Calculated properties

Compound	Symmetry	System	Functional	Remark	Result
Al2BiSb	I-42d, #122	interstitial bismuth	r²SCAN+rVV10 with HSE06 band edges	further charges may be stable	transition level above valence band (0/-1) 0.73 eV; transition level below conduction band (0/-1) 0.53 eV
La5Bi3	P6_3/mcm, #193	(0001) surface plane, terminated by 2 La over La3Bi3 and, on the other side, terminated by La3Bi3 over 2 La	r²SCAN+rVV10	-	mean surface energy 0.88 J/m²; mean tensile surface stress averaged over directions 1.0 N/m
Sc2AsSe	P6_3/mmc, #194	neutral vacant selenium site, at the Se-rich extreme	r2SCAN	-	unrelaxed formation energy 4.85 eV; change of net moment 0.0 μB
zincblende Ge0.5Si0.5	-	arsenic at the silicon position, in the growth regime where the defect forms most readily	r²SCAN with HSE06 band edges	further charges may be stable	formation energy with Fermi level in mid gap 0.58 eV